Simulation summary

Q: What does rev-vdW-DF2 give for substitutional Ga at a top-layer Al site of the Al-terminated NiAl(100) surface?
A: The Δz of Ga from the topmost clean-surface atoms (positive outward) is 0.13 Å, the Ga offset from the lattice site is 0.13 Å, the distance between Ga and the closest Ni atom is 2.54 Å, the distance between Ga and the closest Al atom is 2.86 Å, the QTAIM charge of Ga is -0.11 e and the maximum host-atom displacement Δr_max is 0.03 Å.